{"compound": "chromium nitride Cr3N", "space_group": "P6322", "system": "under biaxial strain of -4.5% in the (0001) plane", "method": "DFT-r2SCAN", "remark": "without LO-TO splitting", "highest-frequency Γ mode without LO–TO splitting [cm-1]": 759}